Simulation summary

Formula  Symmetry  System  Theory  Vacuum work function [eV]
MgYNiCu  F-43m  (110) surface, 9.2 Å film  DFT (LDA)  2.67